Simulation summary

crystal & space group & case & theory & remark & result & experimental value \\
\hline
orthorhombic titanium niobium tungsten nitride (Ti8NbWN10) & Cmmm, orthorhombic & - & DFT (PBEsol) & - & ΔEf -1.65 eV per atom & - \\
D024 TiPt3 & P63/mmc & (0001) surface, 15.7 Å film & r2SCAN meta-GGA & - & average nearest-neighbour interatomic distance 2.709 angstrom; vertical distance between the film's topmost and bottommost nuclei 13.54 angstrom; minimum atomic pair distance r_min 2.648 angstrom & - \\
monoclinic ordered GaTe0.5S0.5 & C2/m, monoclinic & atomically thin sheet, 1-layer slab & rVV10 & - & E_vac − E_VBM 5.67 eV & - \\
orthorhombic lanthanum platinum copper germanide (La2PtCuGe4) & Amm2, orthorhombic & (010) surface, 4.3 Å thick film & N12 & - & vacuum work function 3.14 eV & - \\
rhombohedral lithium nitride (LiN3) & R-3m, rhombohedral & (11-20) surface, 4.9 Å thick film & DFT (PBEsol) & - & E_vac − E_VBM 5.84 eV & - \\
hexagonal ordered Nb2In0.5Ga0.5B & P-6m2, hexagonal & Ga_{In}[0] center, 32 atoms per supercell, pure elements as reference & r2SCAN meta-GGA & - & E_form -0.07 eV & - \\
tetragonal Co3IrIn8 intermetallic & P422, tetragonal & - & DFT (PBEsol) & - & calculated energy band gap 0.00 eV & - \\
beta-Sr2GeN2(110) surface & - & 9.7 Å thick film & HSE06 hybrid DFT & - & E_vac − E_VBM 2.94 eV & - \\
tetragonal Nb8NiPt3 intermetallic & I4mm, tetragonal & - & MACE-MPA-0 (machine-learned potential) & - & G_VRH 70.34 GPa; E_VRH 189.3 GPa; highest Γ-point phonon frequency of the simulation cell 216.8 cm^-1; ΔE_mix vs. P4/nmm Nb2Pt and P4/nmm Nb2Ni -7.933 meV atom⁻¹; Poisson's ratio (Voigt–Reuss–Hill average) 0.345; speed of sound (longitudinal, polycrystalline) 5.119 km s⁻¹ & - \\
rhombohedral Ca4Ga2Al intermetallic & R-3m, rhombohedral & Ga_{i}[0] center, 28 atoms per supercell, pure elements as reference & PET-OMAD-S (machine-learned potential) & - & E_form -0.96 eV & - \\
tetragonal magnesium copper phosphide (MgCu4P2) & P4_2/mnm, tetragonal & (001) surface, 7.4 Å thick film & HSE06 hybrid DFT & - & average DOS within approximately ±0.2 eV of the Fermi level 0.304 states/eV per atom & - \\
orthorhombic Mg2SiO4 & Cmc2_1, orthorhombic & Sc_{Mg} center (4-fold site), site fraction 1/12 & DFT-LDA & doubtful: the moment doesn't fit the electron count, so bands are partly filled on this k-mesh & calculated largest eigenvalue gap in the neighborhood of the Fermi level 4.665 eV; calculated gap between the highest occupied and lowest unoccupied levels 0.000 eV & undoped Mg2SiO4 (forsterite, Pnma): band gap 7.8 eV \\
trigonal Nb4MoCN4 & P3m1, trigonal & - & MS-PBEl & - & average DOS within approximately ±0.4 eV of the Fermi level 0.177 states/eV per atom & - \\
Cu2BiO4 & I41/a & - & DFT (PBEsol) & - & ΔEf -0.86 eV per atom & - \\
tetragonal cesium manganese fluoride (Cs2MnF5) & P4/mmm, tetragonal & Co_{Mn} center, site fraction 1/4 & MS1 & not the ground state; doubtful: the moment doesn't fit the electron count, so bands are partly filled on this k-mesh & calculated largest eigenvalue gap in the neighborhood of the Fermi level 0.871 eV; calculated gap between the highest occupied and lowest unoccupied levels 0.000 eV & - \\
BaMnP2O7 & P-1 & neutral P vacancy (site 1 of 2), 44-atom cell & r2SCAN+rVV10 & - & total spin moment per cell 15 μ_B; maximum local spin moment 3.464 μ_B & - \\